compound; symmetry; method; heat of formation [eV atom⁻¹]
CoWI5; No. 40; r2SCAN+U+rVV10; -0.2
LiV5O8; No. 53; r2SCAN; -2.6